Computed values

With rev-vdW-DF2, we obtain for substitutional Si on the Bi site (Si_{Bi}) in Sr4BiP2 [I-42d] (1-in-4 replacement) an electronic density of states near the Fermi level (within about 0.4 eV) of 0.743 states/eV per atom.
With r2SCAN+rVV10, we obtain for InAlPSb [P3m1] an electronic density of states near the Fermi level (within about 0.4 eV) of 0.065 states/eV per atom.
With r²SCAN, we obtain for substitutional Ag on the Ni site (Ag_{Ni}) (site 4 of 5) in CoPd2Ni5 [R3m] (20% Ag-doped) an electronic density of states near the Fermi level (within about 0.4 eV) of 0.959 states/eV per atom, a spin polarization near the Fermi level of -67.67 %, a total spin magnetic moment of the cell of 5.313 Bohr magnetons and a maximum site-projected spin moment of 2.040 Bohr magnetons.
Calculations on FeIr4Al3 [P4/mmm] with GGA-PBEsol yield an electronic density of states near the Fermi level (within about 0.4 eV) of 0.637 states/eV per atom, a spin polarization near the Fermi level of -63.35 % and a maximum site-projected spin moment of 3.145 Bohr magnetons.
Calculations on neutral H in an interstitial position (H_{i}) in HfZr3N2 [Cmmm] (supercell of 24 atoms) with r2SCAN+SOC yield an electronic density of states near the Fermi level (within about 0.4 eV) of 0.390 states/eV per atom.
Calculations on a neutral missing Ir atom (V_{Ir}) in Ir2AuZn3 [Cmmm] (supercell of 24 atoms) with GGA-PBEsol yield an electronic density of states near the Fermi level (within about 0.4 eV) of 0.310 states/eV per atom.
With r²SCAN, we obtain for neutral antisite Cu on the Ir sublattice (Cu_{Ir}) in Mg4IrCu3 [P4/mmm] (supercell of 32 atoms) an electronic density of states near the Fermi level (within about 0.4 eV) of 0.337 states/eV per atom.
With LDA, we obtain for a neutral missing Mo atom (V_{Mo}) in Sc2MoCr [P4mm] (supercell of 32 atoms) an electronic density of states near the Fermi level (within about 0.4 eV) of 1.178 states/eV per atom.